First-principles data

gaseous TeH(OtBu), name: (tert-butoxo)hydridotellurium by PBE0-D3(BJ)//ωB97X-D3(BJ) (remark: not checked against measurements) -> first vertical ionization energy 8.20 eV, adiabatic electron affinity (EA_a) 0.84 eV, negative-ion vertical detachment energy 1.89 eV
interstitial H in the GeO2/Ge(110) interface region, Δz = 7.7 Å into Ge from interface 1, 2 Ge bonded in the +1 state, 1 Ge in the -1 state by TASK (remark: one site in one model; its depth differs with its charge; the same calculation in HSE06 missed its lab check) -> E(+1/-1) − E_V, with E_V of Ge 0.27 eV
reaction in which HO2⁻ in water oxidizes the silicon–silicon bond of the Si model cluster SiF3-SiH(SiH3)2, microsolvated by 3 additional H2O, c(etchant) = 1 mol/L, oxidation in multiple steps by ωB97M-V/C-PCM//B3LYP-D4 (remark: this method missed its lab check; no saddle was found, so a constrained structure stands in for it) -> ΔG of TS1 for Si-O bond formation at 25 °C with respect to the separate reactants 18.9 kJ mol⁻¹
amorphous InGaZnO_x (In/Ga/Zn molar ratio 3/1/1), O atom (bonded to 3 In; 3.20 Å from the defect) at interstitial H (charge +1; as a hydroxyl; nearest metals Ga at 2.4 Å, In at 2.6 Å, Ga at 2.6 Å, In at 2.9 Å and In at 2.9 Å) by r²SCAN (remark: not checked against measurements; a learned potential made the glass; without the cell's charged background, about 0.2 eV higher per unit of positive charge; with the core hole its sign may differ) -> initial-state O 1s core-level binding energy shift relative to the O average in the defect-free film -0.16 eV, O 1s binding energy shift without final-state effects, relative to the same atom in the absence of the defect 0.04 eV
bond scission in SiHCl3* yielding SiHCl2* + Cl* on TiSi2(111) (Strukturbericht C54, Si-terminated, 8.8 preadsorbed Si* per nm²), supercell area of 1.36 nm² by optB88-vdW//rev-vdW-DF2 (remark: the same calculation in rev-vdW-DF2 missed its lab check on clean surfaces' barriers) -> barrier height from the adsorbed reactant to the transition state 0.92 eV, reverse activation energy relative to the separately adsorbed products 1.35 eV, transition-state energy referenced to the vapor-phase reactant 0.43 eV
amorphous Si2N2O with 1.7 NH2, 3.4 OH and 3.4 NH per nm², band of the O-H stretch of weakly hydrogen-bonded OH bonded to Si (one mode per cell), 1.2 nm² cell by rev-vdW-DF2 (remark: not checked against measurements; one small patch, and a learned potential made the glass) -> infrared band strength per cell for out-of-plane polarisation 14 km/mol
gas-phase oxygen atom transfer reaction RhCl(PF3)2 + N2O → RhOCl(PF3)2 + N2 by r2SCAN-D4//ωB97X-D3(BJ) (remark: the same calculation in ωB97M-V missed its lab check on activation energies; a lower saddle may exist; part of the path wasn't followed, so the barrier may be higher; a far lower saddle may exist) -> ΔH‡ (298 K, triplet path, relative to separated reactants) 148.0 kJ mol⁻¹
amorphous GeS2, reaction S-S + CH3OH → S-OCH3 + H-S of one molecule with one S-S bond, at one 2.06 Å bond picked for a low product, with the attacked S bonded to 1 S and 1 Ge, and the leaving S to 1 S and 1 Ge at an angle of 95° to the bond by PBE0-D3(BJ) on r2SCAN+rVV10 geometries (remark: the same calculation in r2SCAN+rVV10 missed its lab check on reaction energies; a learned potential made the glass) -> reaction energy relative to the gas-phase molecule and the pristine glass (negative = exothermic) 0.56 eV
cubic ordered Mg0.75Cd0.25Te (P-43m, #215), niobium atom occupying a magnesium lattice site, ordered compound, μ_i set to the pure elements by r2SCAN+rVV10 with HSE06 band edges (remark: not checked against measurements) -> formation energy with the Fermi level at midgap 2.90 eV, favoured charge state with the Fermi energy at the middle of the band gap 1 e
hydroxylated monoclinic ZrO2(-111) (bridging OH density 4.5 nm⁻²), loss peak (mostly the O-H stretch of hydrogen-bonded OH bonded to two Zr) in the infrared difference spectrum (after less before, reacting groups only, field normal to the surface, 20 cm-1 line width) of the step O-HfCl3* + H2O → O-HfCl2(OH)* + HCl (earlier: HfCl4 binds at O-H and loses Cl as HCl), 1.3 nm² surface cell by r2SCAN+rVV10 (remark: such values missed their lab check in r2SCAN+rVV10; the product may have lower forms) -> harm. freq. 3635 cm⁻¹
the reaction Ni(CH2CHCH2)2* → Ni(CH2CHCH2)* + CH2CHCH2* on Al-terminated Ni2Al3(10-11) by r2SCAN+rVV10//rev-vdW-DF2 (remark: the same calculation in rev-vdW-DF2 missed its lab check) -> barrier height from the adsorbed reactant to the transition state 0.25 eV, transition-state energy referenced to the vapor-phase reactant -3.20 eV
cubic NiSi2 (Fm-3m, #225), bound F–vacancy pair, with the vacancy on the Si site,, 1 Si and 1 Ni around the F atom, energy to form the vacancy counted, F2 gas as the F source, removed Si placed in a pure Si reservoir by r2SCAN+rVV10 on rescaled r2SCAN geometries (remark: not checked against measurements) -> E_sol (no ZPE) -1.24 eV, E_sol incl. r2SCAN ZPE -1.21 eV